- a shorted capacitor of polar (Pca21) Hf0.5Zr0.5O2 (001) between Ti-ended TiN(111) electrodes, 8 cation planes thick, ordered alloy, rock-salt TiN strained to fit the film, abrupt single-domain model, polarization counted from cubic fluorite, polarized from bottom to top, with one added H atom between cation planes 3 and 4 from the bottom, one per 79 Å², neutral cell: r²SCAN+rVV10 (remark: not checked against measurements; the film became distorted at an interface) relaxed separation between the added H and the closest O 0.97 angstrom, relaxed separation between the added H and the closest Hf 2.41 angstrom